DFT results

1. cubic intermetallic HfRhIrSn (F-43m, No. 216): PBEsol (remark: doubtful: the cell is unstable against strain in DFT) elastic constant C11 155.2 GPa, elastic constant C12 237.0 GPa, elastic constant C44 77.13 GPa
2. ScAlO3 (R-3c): MACE-MPA-0 (machine-learned potential) (remark: doubtful: the cell is unstable against strain in DFT) elastic constant C11 177.7 GPa, elastic constant C12 391.8 GPa, elastic constant C13 87.89 GPa, elastic constant C33 287.6 GPa, elastic constant C44 82.80 GPa
3. hexagonal AgCN (P6mm, No. 183): SevenNet-l3i5+D3(BJ) (machine-learned potential) elastic constant C11 17.40 GPa, elastic constant C12 11.32 GPa, elastic constant C13 -3.59 GPa, elastic constant C33 489.9 GPa, elastic constant C44 -3.71 GPa
4. tetragonal AgBSe2 (I-42d, No. 122): PBEsol (remark: doubtful: the cell is unstable against strain in DFT) elastic constant C11 125.7 GPa, elastic constant C12 75.13 GPa, elastic constant C13 71.71 GPa, elastic constant C33 90.27 GPa, elastic constant C44 -21.30 GPa
5. NaK2P (Fm-3m): BEEF-vdW elastic constant C11 13.58 GPa, elastic constant C12 16.55 GPa, elastic constant C44 17.08 GPa
6. MgTaSb (P4/nmm): PBEsol (remark: doubtful: the cell is unstable against strain in DFT) elastic constant C11 79.86 GPa, elastic constant C12 121.0 GPa, elastic constant C13 60.49 GPa, elastic constant C33 162.1 GPa, elastic constant C44 1.95 GPa
7. BiNbO4 (I41/a): SevenNet-0 (machine-learned potential) (remark: doubtful: the cell is unstable against strain in DFT) elastic constant C11 172.0 GPa, elastic constant C12 105.8 GPa, elastic constant C13 68.48 GPa, elastic constant C33 148.8 GPa, elastic constant C44 26.08 GPa
8. tetragonal BrLu3O4 (P4/mmm, No. 123): MACE-MPA-0 (machine-learned potential) (remark: doubtful: the cell is unstable against strain in DFT) elastic constant C11 206.1 GPa, elastic constant C12 68.80 GPa, elastic constant C13 29.71 GPa, elastic constant C33 158.8 GPa, elastic constant C44 -28.93 GPa
9. cubic rubidium lithium arsenide RbLi2As (Fm-3m, No. 225): PET-MAD-S 1.6 (machine-learned potential) (remark: doubtful: the cell is unstable against strain in DFT) elastic constant C11 69.29 GPa, elastic constant C12 4.91 GPa, elastic constant C44 -17.05 GPa
10. cubic lanthanum indium germanide La2InGe (Fm-3m, No. 225): PBEsol (remark: doubtful: the cell is unstable against strain in DFT) elastic constant C11 40.87 GPa, elastic constant C12 66.40 GPa, elastic constant C44 14.08 GPa
11. tetragonal intermetallic HfNb2Ru3 (P4/mmm, No. 123): PBEsol (remark: doubtful: the cell is unstable against strain in DFT) elastic constant C11 235.3 GPa, elastic constant C12 263.3 GPa, elastic constant C13 210.1 GPa, elastic constant C33 306.4 GPa, elastic constant C44 74.79 GPa
12. rhombohedral rubidium silver hydride Rb4AgH5 (R-3m, No. 166): HSE06 (remark: doubtful: the cell is unstable against strain in DFT) elastic constant C11 -37.89 GPa, elastic constant C12 73.73 GPa, elastic constant C13 9.78 GPa, elastic constant C33 37.16 GPa, elastic constant C44 10.88 GPa
13. LiFe2Si (Fm-3m): r2SCAN (remark: doubtful) elastic constant C11 -81.35 GPa, elastic constant C12 160.8 GPa, elastic constant C44 -247.2 GPa
14. rhombohedral Al3BInN5 (R3m, No. 160): PET-MAD-S 1.6 (machine-learned potential) (remark: doubtful: the cell is unstable against strain in DFT) elastic constant C11 214.9 GPa, elastic constant C12 232.2 GPa, elastic constant C13 94.79 GPa, elastic constant C33 494.4 GPa, elastic constant C44 75.60 GPa
15. Pd5Ge2Si3 (P4/mmm): PET-OMAD-S (machine-learned potential) elastic constant C11 164.3 GPa, elastic constant C12 115.0 GPa, elastic constant C13 110.8 GPa, elastic constant C33 144.7 GPa, elastic constant C44 -2.29 GPa
16. tetragonal AsKNa2S4 (I-42m, No. 121): PET-MAD-S 1.6 (machine-learned potential) elastic constant C11 49.92 GPa, elastic constant C12 16.76 GPa, elastic constant C13 15.86 GPa, elastic constant C33 29.17 GPa, elastic constant C44 7.87 GPa
17. tetragonal indium aluminum germanide InAlGe2 (P4/mmm, No. 123): r2SCAN (remark: doubtful: the cell is unstable against strain in DFT) elastic constant C11 24.02 GPa, elastic constant C12 69.27 GPa, elastic constant C13 34.10 GPa, elastic constant C33 48.04 GPa, elastic constant C44 12.13 GPa
18. TlHCl (I4/mmm): PBEsol elastic constant C11 17.23 GPa, elastic constant C12 11.17 GPa, elastic constant C13 -2.22 GPa, elastic constant C33 6.06 GPa, elastic constant C44 -0.23 GPa
19. hexagonal silver gold iodide AgAuI2 (P63/mmc, No. 194): PBEsol elastic constant C11 26.36 GPa, elastic constant C12 16.84 GPa, elastic constant C13 29.10 GPa, elastic constant C33 111.2 GPa, elastic constant C44 0.06 GPa
20. cubic lithium silver sulfide LiAgS (F-43m, No. 216): PBEsol (remark: doubtful: the cell is unstable against strain in DFT) elastic constant C11 57.46 GPa, elastic constant C12 67.37 GPa, elastic constant C44 3.95 GPa
21. V4CoAg (P4/mmm): PBEsol (remark: doubtful: the cell is unstable against strain in DFT) elastic constant C11 311.4 GPa, elastic constant C12 134.3 GPa, elastic constant C13 137.9 GPa, elastic constant C33 302.6 GPa, elastic constant C44 62.11 GPa
22. rhombohedral intermetallic AuInAg (R-3m, No. 166): MACE-MPA-0 (machine-learned potential) elastic constant C11 82.37 GPa, elastic constant C12 58.35 GPa, elastic constant C13 44.71 GPa, elastic constant C33 49.49 GPa, elastic constant C44 -5.76 GPa
23. hexagonal potassium gold chloride KAuCl2 (P63/mmc, No. 194): PET-MAD-S 1.6 (machine-learned potential) elastic constant C11 14.33 GPa, elastic constant C12 9.22 GPa, elastic constant C13 14.01 GPa, elastic constant C33 36.17 GPa, elastic constant C44 -1.07 GPa
24. Hf2Au3Li (P4mm): MACE-MPA-0 (machine-learned potential) elastic constant C11 121.9 GPa, elastic constant C12 123.0 GPa, elastic constant C13 102.8 GPa, elastic constant C33 203.7 GPa, elastic constant C44 38.11 GPa